## cubic BaZrO3(110) deposited on tetragonal BaTiO3(100)
r2SCAN+rVV10 results
ideal work of separation: 1.93 J m⁻²
d_min (film–substrate): 1.84 Å
dipole potential step across the interface: -0.195 eV

## Fm-3m NaBr(100) on Fm-3m MgSe(100)
r2SCAN+rVV10 results
ideal work of separation: 0.232 J m⁻²
d_min (film–substrate): 3.06 Å
dipole potential step across the interface: -0.291 eV

## cubic NaI(100) deposited on hexagonal MnTe(10-10)
r2SCAN+rVV10 results
ideal work of separation: 0.165 J m⁻²
d_min (film–substrate): 3.63 Å
dipole potential step across the interface: -0.0218 eV

## cubic LiF(100) deposited on tetragonal Sr4As2O(101)
r2SCAN+rVV10 results
ideal work of separation: 0.432 J m⁻²
d_min (film–substrate): 2.55 Å
dipole potential step across the interface: -0.144 eV

## tetragonal CrO2(100) deposited on tetragonal In(001)
r2SCAN+rVV10 results
ideal work of separation: 1.91 J m⁻²
d_min (film–substrate): 2.11 Å
work function of CrO2 minus that of In: 2.34 eV

## monoclinic Y2MoO6(010) deposited on cubic ThO2(110)
r2SCAN+rVV10 results
ideal work of separation: 1.13 J m⁻²
d_min (film–substrate): 2.15 Å
dipole potential step across the interface: 1.40 eV

## hexagonal TaS2(0001) deposited on cubic ZrC(100)
r2SCAN+rVV10 results
ideal work of separation: 0.969 J m⁻²
d_min (film–substrate): 2.78 Å
work function of TaS2 minus that of ZrC: 1.96 eV

## orthorhombic SrCaSi(001) deposited on orthorhombic BaNb2O6(010)
r2SCAN+rVV10 results
ideal work of separation: 1.17 J m⁻²
d_min (film–substrate): 1.77 Å
dipole potential step across the interface: -1.28 eV

## cubic InP(110) deposited on orthorhombic ZrO2(110)
r2SCAN+rVV10 results
ideal work of separation: 0.831 J m⁻²
d_min (film–substrate): 2.19 Å
dipole potential step across the interface: 1.22 eV

## Cu3Au(111) on TeO2(101) (paratellurite structure)
r2SCAN+rVV10 results
remark: this method failed a lab check: a work of adhesion's change between two substrates
ideal work of separation: 0.760 J m⁻²
adhesion work (no more than twice the surface energy of the metal): 0.761 J m⁻²
contact angle: 122 degrees

## cubic SrCl2(111) deposited on tetragonal SeO2(100)
r2SCAN+rVV10 results
ideal work of separation: 0.464 J m⁻²
d_min (film–substrate): 2.68 Å
dipole potential step across the interface: 0.122 eV

## cubic Au(111) deposited on trigonal BaMg2Sb2(0001)
r2SCAN+rVV10 results
remark: this method failed a lab check: work of separation
ideal work of separation: 1.40 J m⁻²

## Fm-3m NaCl(100) on P63/mmc MoS2(0001)
r2SCAN+rVV10 results
ideal work of separation: 0.246 J m⁻²
d_min (film–substrate): 3.56 Å
dipole potential step across the interface: 0.0838 eV

## Fm-3m CsF(100) on F-43m InAs(100)
r2SCAN+rVV10 results
ideal work of separation: 0.518 J m⁻²
d_min (film–substrate): 2.25 Å
dipole potential step across the interface: -2.06 eV

## cubic Ar(100) deposited on tetragonal AlGaAs2(001) [zincblende (100)]
r2SCAN+rVV10 results
ideal work of separation: 0.117 J m⁻²
d_min (film–substrate): 3.69 Å
dipole potential step across the interface: -0.155 eV

## monoclinic Ta2O5(100) deposited on monoclinic ZnV2O6(001)
r2SCAN+rVV10 results
ideal work of separation: 1.11 J m⁻²
d_min (film–substrate): 1.92 Å
dipole potential step across the interface: 1.61 eV

## P21/c MoO2(010) on Pnma SnSe(100)
r2SCAN+rVV10 results
remark: this method failed a lab check: work of separation
ideal work of separation: 0.351 J m⁻²

## P63/mmc Ru(10-11) on Fm-3m Cu(100), fit 2
r2SCAN+rVV10 results
ideal work of separation: 4.24 J m⁻²
d_min (film–substrate): 2.47 Å
work function of Ru minus that of Cu: 0.497 eV

## rhombohedral PtCoO2(0001) deposited on tetragonal CuAl2(110)
r2SCAN+rVV10 results
ideal work of separation: 6.59 J m⁻²
d_min (film–substrate): 2.47 Å
work function of PtCoO2 minus that of CuAl2: 0.805 eV

## cubic CsF(100) deposited on tetragonal ZnSnAs2(100)
r2SCAN+rVV10 results
ideal work of separation: 0.447 J m⁻²
d_min (film–substrate): 2.07 Å
dipole potential step across the interface: -2.38 eV

## hexagonal YCu5(10-10) deposited on orthorhombic AlGaN2(100) [wurtzite (11-20)], lattice match 4
r2SCAN+rVV10 results
remark: this method failed a lab check: work of separation
ideal work of separation: 2.37 J m⁻²

## cubic Ir(111) deposited on cubic ErSb(100), lattice match 2
r2SCAN+rVV10 results
ideal work of separation: 2.80 J m⁻²
d_min (film–substrate): 2.63 Å
work function of Ir minus that of ErSb: 1.50 eV

## cubic FeCo(110) deposited on rhombohedral B(11-20), lattice match 2
r2SCAN+rVV10 results
remark: this method failed a lab check: work of separation
ideal work of separation: 3.19 J m⁻²

## Nb(110) deposited on Zr-ended CaZrO3(010)
r2SCAN+rVV10 results
remark: this method failed a lab check: a work of adhesion's change between two substrates
ideal work of separation: 2.01 J m⁻²
adhesion work (no more than twice the surface energy of the metal): 2.01 J m⁻²
contact angle: 101 degrees

## hexagonal Y5Si3(10-10) deposited on hexagonal Ti2AlN(0001)
r2SCAN+rVV10 results
ideal work of separation: 3.61 J m⁻²
d_min (film–substrate): 2.53 Å
work function of Y5Si3 minus that of Ti2AlN: -0.534 eV

## P-3m1 MgI2(0001) on F-43m InP(111)B
r2SCAN+rVV10 results
ideal work of separation: 0.253 J m⁻²
d_min (film–substrate): 3.50 Å
dipole potential step across the interface: -0.576 eV

## Pm-3m BaSnO3(110) on F-43m CuI(110)
r2SCAN+rVV10 results
ideal work of separation: 0.934 J m⁻²
d_min (film–substrate): 1.93 Å
dipole potential step across the interface: -0.167 eV

## Pm-3m KZnF3(100) on Pbca PdS2(001)
r2SCAN+rVV10 results
ideal work of separation: 0.560 J m⁻²
d_min (film–substrate): 2.63 Å
dipole potential step across the interface: 0.555 eV

## hexagonal ZrTe(11-20) deposited on cubic NaCl(100)
r2SCAN+rVV10 results
remark: this method failed a lab check: work of separation
ideal work of separation: 0.315 J m⁻²

## trigonal SrMg2N2(0001) deposited on trigonal CaMg2N2(0001)
r2SCAN+rVV10 results
ideal work of separation: 2.17 J m⁻²
d_min (film–substrate): 2.25 Å
dipole potential step across the interface: -0.129 eV

## cubic CdTe(110) deposited on tetragonal HgI2(001)
r2SCAN+rVV10 results
ideal work of separation: 0.201 J m⁻²
d_min (film–substrate): 3.49 Å
dipole potential step across the interface: 0.107 eV

## cubic KI(100) deposited on rhombohedral IrF3(10-11)
r2SCAN+rVV10 results
ideal work of separation: 0.763 J m⁻²
d_min (film–substrate): 2.41 Å
dipole potential step across the interface: -3.56 eV